First-principles data

Formula, Symmetry, System, Theory, Remark, Result
CoHf6Zn2, P-62m, "Nb incorporated on the Hf sublattice (Nb_Hf) (13-fold site), 5.56% Nb-doped", PBEsol+DMFT, -, maximum long-time d-shell magnetic moment in the paramagnetic phase 0.202 μ_B; maximum short-time (τ = 0) d-shell moment 1.812 μ_B
Co3FeNi8(10-10) surface, P-31m, d_slab = 3.7 Å, GAM, -, DOS within ~0.2 eV of E_F 1.619 states/eV per atom; electron spin polarization in an energy window around E_F -80.93 %; maximum local spin moment 2.995 μ_B
AgInPdRh, F-43m, -, DFT (r2SCAN), -, formation energy from the elements -0.30 eV per atom
Au6In2Pd(010) surface, C2/m, d_slab = 8.2 Å, r2SCAN+SOC, -, work function Φ 4.76 eV
chalcopyrite copper gallium sulfide, -, "Ti incorporated on the Ga sublattice (Ti_Ga), 6.25% Ti-doped", DFT (PBEsol), -, M_tot per cell 1 μ_B; maximum local spin moment 0.702 μ_B
N5Nb2Zr3, C2/m, -, DFT (r2SCAN), -, DOS within ~0.2 eV of E_F 0.304 states/eV per atom
KHS (potassium hydrogen sulfide), R3m, "(11-20) facet, d_slab = 9.8 Å", hybrid DFT (HSE06), -, calculated band gap 4.08 eV
Ag4BiSn, F-43m, -, hybrid DFT (HSE06), -, DOS within ~0.4 eV of E_F 0.300 states/eV per atom
ordered Sr0.5Ca0.5O2(010) surface, C2/m, d_slab = 9.5 Å, DFT (PBEsol), -, IP 3.69 eV
Al5Co2Ta(100) surface, I4/mmm, d_slab = 5.8 Å, r2SCAN+rVV10, -, work function Φ 4.69 eV
β-HNSr(010) surface, -, d_slab = 7.8 Å, DFT (PBEsol), -, electron affinity (EA) 1.76 eV
Mo3NbW2, Cmmm, -, r2SCAN+D3(BJ)-ATM, -, calculated band gap 0.00 eV
Pd4Sb4Zr3, I-42m, -, PBEsol+DMFT, -, maximum long-time d-shell magnetic moment in the paramagnetic phase 0.004 μ_B
MgHfZrPd, P4mm, "(110) surface, 6.9 Å film", HISS, -, DOS within ~0.2 eV of E_F 0.670 states/eV per atom
Zr4S7Se, Cm, "sheet, 1 layer", TASK, -, electron affinity (EA) 4.94 eV
MgPb3S5Sn(11-20) surface, R3m, d_slab = 4.0 Å, hybrid DFT (HSE06), -, calculated minimum vertical band gap 2.615 eV
In3GaAl3N7, Cm, -, DFT (r2SCAN), -, lattice parameter along the a axis 14.40 angstrom; b-axis length 3.277 angstrom; lattice constant c 8.033 angstrom
MgNiZr, P-62m, -, DFT (r2SCAN), -, mean atomic volume 17.2 A^3/atom
Ag12GaZn3, P4/mmm, "neutral Ag monovacancy (V_Ag) (site 5 of 5), vs. pure elements, 32 atoms/cell", DFT (r2SCAN), -, E_form 0.55 eV
KSrBi, P63/mmc, "(10-10) surface, 15.3 Å film", MACE-MPA-0 (machine-learned potential), -, E_surf 0.63 J/m²
famatinite Cu3SbS4, I-42m, -, hybrid DFT (HSE06), -, DOS within ~0.4 eV of E_F 0.009 states/eV per atom
AgAu6Zr, C2/m, "neutral Au monovacancy (V_Au) (next to 2 Ag, 8 Au and 2 Zr), calculated in a cell of 32 atoms", DFT (PBEsol), -, DOS within ~0.4 eV of E_F 0.419 states/eV per atom
AlHf6Mo, C2/m, "neutral Hf-on-Al antisite defect (Hf_Al), vs. pure elements, 32 atoms/cell", DFT (r2SCAN), -, E_form 2.45 eV
AgF2 (silver(II) fluoride), Pbcn, "(010) facet, d_slab = 10.6 Å", r2SCAN+rVV10+SOC, doubtful: it includes the strain energy of another functional's geometry, E_surf 0.97 J/m²
SrVSbO6, Cm, -, DFT (PBEsol), doubtful, directionally averaged hole effective mass (harmonic mean) 2.313 m0
HfZrTiSiO8, I-4, -, DFT (PBEsol), -, static ε_r 21.2
MoSSe2TeW, P3m1, "As incorporated on the Se sublattice (As_Se) (site 2 of 4), 1 out of 12", r2SCAN+D3(BJ), -, lattice parameter along the a axis 3.325 angstrom; lattice constant c 26.04 angstrom; average nearest-neighbor distance at the 3-coordinate dopant site 2.513 angstrom; relative variation of the volume per atom -0.798 %
HfTa4C5, I4/m, -, WC, -, DOS within ~0.4 eV of E_F 0.293 states/eV per atom
ordered SrGa0.5Al3.5, P-4m2, "Ge incorporated on the Ga sublattice (Ge_Ga), 1 out of 4", DFT (r2SCAN), -, DOS within ~0.4 eV of E_F 0.238 states/eV per atom
FePt2, P63/mmc, -, DFT (r2SCAN), -, mean atomic volume 14.6 A^3/atom
As2MnSc6, P-62m, "neutral O at an interstitial site (O_i), vs. pure elements, 27 atoms/cell", r2SCAN+rVV10, -, E_form -5.60 eV
ordered Sn0.5Ge0.5, R3m, "Sb incorporated on the Sn sublattice (Sb_Sn) (site 1 of 4), 1 out of 16", PET-OMat-S (machine-learned potential), -, substitution energy 0.29 eV